First-principles data

compound & space group & case & functional & remark & A_iso(¹⁸⁹Os) [MHz] \\
\hline
tetragonal strontium titanate & I4/mcm & Os atom occupying a Ti lattice site, charge +2, spin 1, about C1 symmetry, nucleus: Os with 6 O at 1.87 to 1.96 Å, part of the defect and with the most spin & PBEsol on HSE06 geometries & transition-metal guests' couplings missed their lab check; much of the isotropic part may be the PAW potential's error; the PAW potential made test molecules' isotropic parts too large; some of the distortion may be the host's own; the orbital term is left out, and may be large; the isotropic part lacks core polarization & -195 \\